HfMg₂N₄Zr (P2/m) by DFT-r2SCAN -> average phonon frequency of the Mg atoms 284 1/cm, average phonon frequency of the Hf atoms 152 1/cm, average phonon frequency of the Zr atoms 220 1/cm, average phonon frequency of the N atoms 496 1/cm
NSbSr₂Zn (P2₁/m) by r2SCAN+rVV10 -> vibrational free energy F_vib at T = 50 K 32 meV atom⁻¹, vibrational free energy F_vib at T = 100 K 27 meV atom⁻¹, vibrational free energy F_vib at T = 200 K 6 meV atom⁻¹, vibrational free energy F_vib at T = 298 K -25 meV atom⁻¹, vibrational free energy F_vib at T = 600 K -164 meV atom⁻¹, vibrational free energy F_vib at T = 1000 K -408 meV atom⁻¹
GaMn₅Se₈ (F4̄3m) by DFT-r2SCAN -> ΔEf -0.79 eV per atom
Ba6AsP3 (R3) by r2SCAN+rVV10 -> vibrational free energy F_vib at T = 50 K 19 meV atom⁻¹, vibrational free energy F_vib at T = 100 K 11 meV atom⁻¹, vibrational free energy F_vib at T = 200 K -19 meV atom⁻¹, vibrational free energy F_vib at T = 298 K -61 meV atom⁻¹, vibrational free energy F_vib at T = 600 K -232 meV atom⁻¹, vibrational free energy F_vib at T = 1000 K -520 meV atom⁻¹
AuLaOSe (Cmme) by DFT-r2SCAN -> vibrational free energy F_vib at T = 50 K 31 meV atom⁻¹, vibrational free energy F_vib at T = 100 K 26 meV atom⁻¹, vibrational free energy F_vib at T = 200 K 3 meV atom⁻¹, vibrational free energy F_vib at T = 298 K -30 meV atom⁻¹, vibrational free energy F_vib at T = 600 K -174 meV atom⁻¹, vibrational free energy F_vib at T = 1000 K -423 meV atom⁻¹
F₆FeTi (P1̄) by r2SCAN+U -> high-frequency edge of the phonon DOS 711 1/cm, highest long-wavelength LO phonon frequency ωLO 711 1/cm, mean vibrational frequency 288 1/cm, Debye temperature from the mean phonon frequency 552 K, width of the widest forbidden frequency range between phonon bands 60 1/cm, ZPVE 53.5 meV atom⁻¹
Rb2Ni3S4 (Fmmm) by DFT-r2SCAN -> wavenumber ν̃ of the most intense IR line 93 1/cm, intensity of the strongest IR band 73.6 km/mol, total infrared intensity 358 km/mol, maximum polar-mode LO frequency ωLO 364 1/cm
B₄H₁₆U (Cmcm) by r2SCAN+rVV10 (remark: has imaginary modes) -> minimum phonon frequency (negative if imaginary) -166 1/cm, high-frequency edge of the phonon DOS 2644 1/cm
hexagonal gallium(III) nitride by DFT-r2SCAN -> specific heat c at T = 300 K 0.421 J g⁻¹ K⁻¹
P₂Sr₂Zn (Ibam), 600 K by r2SCAN+rVV10 -> wavenumber below which vibrational modes carry 50% of the heat current 45 1/cm, wavenumber below which vibrational modes carry 90% of the heat current 124 1/cm
β-lanthanum pentaborate by DFT-r2SCAN -> energy above the convex hull 0.0 meV atom⁻¹, atomisation energy per atom 6.89 eV per atom, calculated density 3.75 g/cm3
4H-carborundum by DFT-r2SCAN -> isotropic average of the static dielectric tensor 10.0, average polar optical phonon energy ħω_po 121 meV, average phonon energy 75 meV; vs measured: static permittivity 10.2 (4H)
Fr2TcCl6 (Fm-3m), at 300 K by r2SCAN+rVV10 -> phonon frequency below which 50% of the heat is carried for a grain size of 100 nm 28 1/cm, phonon frequency below which 90% of the heat is carried for a grain size of 100 nm 52 1/cm
CrO₄Tm (I4₁22) by r2SCAN+U -> ΔEf -2.83 eV per atom
CaIn₂Se₄ (Cccm) by r2SCAN and r2SCAN+rVV10 -> ion-clamped dielectric constant 6.75, ionic dielectric constant ε_ion 6.99, refractive index (RI) 2.60, n_max − n_min 0.409, reflectance in the transparent region below the gap 0.197, electronic polarizability volume 30.0 Å³ per formula unit
Ge₂MnSe₄ (R3̄m), 300 K by r2SCAN+rVV10 (remark: metallic, and in good metals electrons carry most of the heat; the lattice part leaves out scattering by electrons, so may be too high) -> intragrain lattice thermal conductivity along a for a grain size of 100 nm 4.4 W/m·K, phonon thermal conductivity in the b direction inside one 100 nm grain 4.4 W/m·K, κL along c in a single 100 nm grain 0.48 W/m·K
Ho₂S₄Sr (Pnma) by DFT-r2SCAN -> √⟨u_a²⟩ of Sr at 298 K 0.109 angstrom, rms vibrational amplitude of Sr in the b direction at 298 K 0.089 angstrom, root-mean-square displacement of strontium along the c axis at 298 K 0.100 angstrom, √⟨u_a²⟩ of Ho at 298 K 0.090 angstrom, rms vibrational amplitude of Ho in the b direction at 298 K 0.078 angstrom, root-mean-square displacement of holmium along the c axis at 298 K 0.084 angstrom
CsSb2F7 (C2/c), electrons by r2SCAN + SOC -> Seebeck coefficient S at T = 600 K and doping concentration 1e+18 cm⁻³ -649 uV/K, Seebeck coefficient S at T = 600 K and doping concentration 1e+19 cm⁻³ -451 uV/K, Seebeck coefficient S at T = 600 K and doping concentration 1e+20 cm⁻³ -255 uV/K, Seebeck coefficient S at T = 600 K and doping concentration 1e+21 cm⁻³ -75 uV/K
BaP8 (P-1), at 600 K by DFT-r2SCAN -> phonon thermal conductivity (κph) 1.7 W/m·K, lattice thermal conductivity without isotope scattering 1.7 W/m·K, phonon thermal conductivity for a grain size of 100 nm 1.3 W/m·K, lattice thermal diffusivity αL 0.98 mm²/s, isochoric volumetric heat capacity 1.76 MJ/(m³ K), mode-heat-capacity-weighted average anharmonic linewidth as a percentage of frequency 2.2
BaSe₄TiZn (P4/nbm) by r2SCAN+rVV10 -> average phonon frequency of the Ba atoms 79 1/cm, average phonon frequency of the Zn atoms 144 1/cm, average phonon frequency of the Ti atoms 282 1/cm, average phonon frequency of the Se atoms 136 1/cm
Ba3B2S6 (C2/c), at 300 K by r2SCAN+rVV10 -> median phonon MFP for thermal transport 27 nm, median vg of heat-carrying phonons 2.1 km/s, median heat-carrier lifetime 11 ps
Ni₂O₆SnZr (R3) by r2SCAN+U -> specific heat at constant volume at 298 K 0.455 J g⁻¹ K⁻¹
Ag2HgSnSe2S2 (Fmm2) by r2SCAN+rVV10 -> average phonon frequency of the Ag atoms 71 1/cm, average phonon frequency of the Hg atoms 54 1/cm, average phonon frequency of the Sn atoms 138 1/cm, average phonon frequency of the Se atoms 144 1/cm, average phonon frequency of the S atoms 242 1/cm
B₂BaBe₂F₂O₆Zn (P3̄) by DFT-r2SCAN -> root-mean-square displacement of boron along the c axis at 298 K 0.085 angstrom, u_rms of B perpendicular to c at 298 K 0.062 angstrom, root-mean-square displacement of oxygen along the c axis at 298 K 0.105 angstrom, u_rms of O perpendicular to c at 298 K 0.064 angstrom, root-mean-square displacement of fluorine along the c axis at 298 K 0.089 angstrom, u_rms of F perpendicular to c at 298 K 0.094 angstrom